Q³ α-cristobalite SiO$_{2}$(101) surface (4.9 SiOH nm⁻²), band of the Si-O stretch of OH bonded to Si (mixed with the motion of the slab's own bonds; the lower in wavenumber of 2 such; 2 modes per cell) at the reacting site after the step O-H* + SiMe2(NMe2)2 → O-SiMe2(NMe2)* + HNMe2, 1.6 nm² cell | DFT (PBEsol) (remark: the product may have lower forms) | mean internuclear distance r of the bonds taking part in the stretch: 1.638 angstrom